DFT results

Calculations on the Sc5Sn(100) surface [Cmmm] with DFT (r2SCAN) yield an electron work function of 3.3 eV.